tetragonal NaCuC2 [P4/mmm] was studied in DFT (PBEsol), where its frequency of the lowest Γ-point optical mode (negative values denote imaginary frequencies) equals 94.33 1/cm, its lowest photon energy hν with α ≥ 10 μm⁻¹ equals 1.859 eV, its reflectivity R(λ = 589 nm) equals 24.47 %, its refractive index n (λ = 589 nm) equals 2.738, its extinction coefficient at 589 nm equals 0.727 and its refractive index n (λ = 193 nm) equals 1.595.
Within r2SCAN meta-GGA, FeIrNi6 [P4/mmm] (remark: doubtful) is found to have a frequency of the lowest Γ-point optical mode (negative values denote imaginary frequencies) of 127.4 1/cm.
trigonal Mg2Zr4CN [P-3m1] was studied in PET-OMAD-S (machine-learned potential), where its frequency of the lowest Γ-point optical mode (negative values denote imaginary frequencies) equals 40.09 1/cm.
Within SevenNet-l3i5 (machine-learned potential), tetragonal PbTaNO2 [P4/mmm] is found to have a frequency of the lowest Γ-point optical mode (negative values denote imaginary frequencies) of -255.4 1/cm.
tetragonal MgGa2 [I4/mmm] was studied in DFT (PBEsol), where its frequency of the lowest Γ-point optical mode (negative values denote imaginary frequencies) equals 78.40 1/cm.
monoclinic Ni2Ti3O8 [C2/m] was studied in SevenNet-l3i5 (machine-learned potential), where its frequency of the lowest Γ-point optical mode (negative values denote imaginary frequencies) equals -49.92 1/cm.
Within r2SCAN meta-GGA, trigonal SrCd2As2 [P-3m1] is found to have a frequency of the lowest Γ-point optical mode (negative values denote imaginary frequencies) of 61.54 1/cm.
triclinic NaC9H7O7 [P-1] (uniaxial [001] strain of -1%) was studied in DFT (PBEsol), where its frequency of the lowest Γ-point optical mode (negative values denote imaginary frequencies) equals 54.81 1/cm, its average electronic part of the relative permittivity equals 2.695 and its zero-frequency electronic refractive index (directional average) equals 1.642.